First-principles data

- AgBe3AlO5 (R3m): r²SCAN crystal density 4.75 g cm⁻³, energy above the lowest-energy combination of other phases 17 meV/atom, E_coh 5.85 eV per atom